First-principles data

Formula; Space group; System; Theory; Remark; Result
Li2Rh2ZnAl2Si; P-4m2; (112) surface; r²SCAN; -; E_vac − EF 4.2 eV
LiCaLu31O46; P1; (-111) surface; r²SCAN; may be polar; surface energy 1.1 J/m2
tetragonal InMg₁₄Ag₄SbTe₂₀; I4̄, #82; -; r²SCAN+rVV10; -; B0 39 GPa
orthorhombic SnAlTaTi₅O(012) slab; Pmn2₁, #31; -; GGA-PBEsol; -; surface energy 2.0 J/m2